Calculated properties

Task: estimate the r²SCAN+DMFT at 600 K, paramagnetic, with an assumed rate for phonons result for MgIrO4 in P21/c (remark: with mostly assumed scattering).
Answer: ρ_DMFT(600 K) 193 μΩ-cm

Task: estimate the an optimally tuned hybrid (PBE-based) result for chalcopyrite As2MgSn.
Answer: SR exact-exchange weight from optimal tuning 27.1 % and spread of the Wannier function used for tuning 3.12 Å²